First-principles data

Compound	Symmetry	Functional	Result
Ta5Al3C	P63/mcm, No. 193	r2SCAN	shear modulus 132 GPa; Young's modulus 323 GPa
BaAl2C2	I4/mmm	r2SCAN	net magnetic moment 0.00 μB per atom